Simulation summary

Formula, Space group, System, Functional, Remark, Result
LiTaNb2O8, P-1, -, r²SCAN, -, theoretical band-gap energy 3.75 eV
YAgZrS4, "Imma, #74", -, SCAN, -, average electron effective mass 0.35 m0
Fe3Co7Pd2, "Pmmm, #47", "neutral interstitial hydrogen atom (H(i)), 36-atom cell", r²SCAN, -, electronic DOS in a window of about ±0.4 eV centered on the Fermi energy 0.718 states/eV per atom; DOS spin polarization near EF -64.15 %; net spin magnetisation per cell 65.9 μB
CuAl2-type Ta2Ni, -, "gallium replacing nickel (Ga(Ni)), 1 in 8", HSE06, -, electronic DOS in a window of about ±0.4 eV centered on the Fermi energy 0.650 states/eV per atom
Tl2WBr6, I4/m, -, GGA-PBEsol, -, bulk modulus K 19 GPa
Y6SbTe3S2, C2/m, -, r²SCAN, -, theoretical band-gap energy 0.00 eV
Ti2Ge, "P-62m, #189", "(10-10) surface plane, 6.0 Å film", r2SCAN+SOC, doubtful: it includes the strain energy of another functional's geometry, γ_surf 2.32 J/m²
Pd4Cu3Ga2, "P-3m1, #164", "(10-10) surface plane, 7.2 Å film", HSE06, -, theoretical band-gap energy 0.00 eV
Hf2ZrIrN, "Cmcm, #63", -, GGA-PBEsol, without LO-TO splitting, ω_max(Γ) 510 cm⁻¹
MgCdSTe, I212121, -, r²SCAN, -, lattice parameter along the a axis 6.147 Å; cell length b 6.155 Å; c-axis lattice parameter 12.19 Å
AlBAs2, "P-4m2, #115", "phosphorus replacing arsenic (P(As)) (next to 2 Al and 2 B), 1 in 16", r2SCAN+D3(BJ)-ATM+SOC, -, substitution energy E_sub -0.36 eV
FeCo4Ni4, "I4/mmm, #139", "(001) surface plane, 3.5 Å film", GGA-PBEsol, -, maximum atom-resolved spin moment 2.882 μB
SrCu2As2, P4/nmm, "(100) surface, 10.6 Å film", optPBE-vdW, -, electronic DOS in a window of about ±0.2 eV centered on the Fermi energy 0.333 states/eV per atom
La3In4Ge, "I4/mcm, #140", "thallium replacing indium (Tl(In)), 1 in 16", optB88-vdW, doubtful: it includes the strain energy of another functional's geometry, substitution energy E_sub 0.24 eV
MgGa2SiN4, "I-42m, #121", "indium replacing gallium (In(Ga)), 1 in 10", MS0, -, theoretical maximum gap around the Fermi energy 2.970 eV; theoretical energy gap between occupied and unoccupied states 2.970 eV
Ga2AlAs3, "C222_1, #20", "zinc replacing gallium (Zn(Ga)) (site 1 of 2), 1 in 8", vdW-DF2, doubtful: it includes the strain energy of another functional's geometry, substitution energy E_sub 0.57 eV